Simulation summary

bixbyite Y₂O₃, Hf_Y-Al_Y, charge 0, spin 1/2, on the Y site with 6 O at a mean 2.28 Å and the Y site with 6 O at a mean 2.28 Å, about C1 symmetry, nucleus: Y with 6 O at 2.30 to 2.36 Å, 3.77 Å from the atom with the most spin | DD-PBE0 on HSE06 geometries (remark: hardly checked against measurements for such a metal; the orbital term is left out, and may be large; the isotropic part lacks core polarization) | ⁸⁹Y isotropic hyperfine coupling constant: -34.4 MHz | anisotropic ⁸⁹Y hyperfine parameter b (A∥ = a + 2b): -3.40 MHz